Simulation summary

Task: estimate the r2SCAN + SOC result for hole carriers in indium tantalate [Cmmm, no. 65].
Answer: thermopower at 600 K for a doping level of 1e+18 cm⁻³ 684 uV/K, thermopower at 600 K for a doping level of 1e+19 cm⁻³ 486 uV/K, thermopower at 600 K for a doping level of 1e+20 cm⁻³ 293 uV/K and thermopower at 600 K for a doping level of 1e+21 cm⁻³ 138 uV/K

Task: estimate the r2SCAN + SOC result for holes in CsH2PO4 [P21] (remark: The holes are so heavy that they may hop rather than move in bands, which the calculation assumes).
Answer: thermopower at 600 K for a doping level of 1e+18 cm⁻³ 798 uV/K, thermopower at 600 K for a doping level of 1e+19 cm⁻³ 600 uV/K, thermopower at 600 K for a doping level of 1e+20 cm⁻³ 401 uV/K and thermopower at 600 K for a doping level of 1e+21 cm⁻³ 200 uV/K

Task: estimate the r2SCAN + SOC result for electrons in BiInO3 [Pna21].
Answer: thermopower at 600 K for a doping level of 1e+18 cm⁻³ -747 uV/K, thermopower at 600 K for a doping level of 1e+19 cm⁻³ -548 uV/K, thermopower at 600 K for a doping level of 1e+20 cm⁻³ -351 uV/K and thermopower at 600 K for a doping level of 1e+21 cm⁻³ -160 uV/K

Q: What does r2SCAN + SOC give for holes in Ga2TeSe2 [I41md]?
A: The thermopower at 600 K for a doping level of 1e+18 cm⁻³ is 579 uV/K, the thermopower at 600 K for a doping level of 1e+19 cm⁻³ is 384 uV/K, the thermopower at 600 K for a doping level of 1e+20 cm⁻³ is 214 uV/K and the thermopower at 600 K for a doping level of 1e+21 cm⁻³ is 110 uV/K.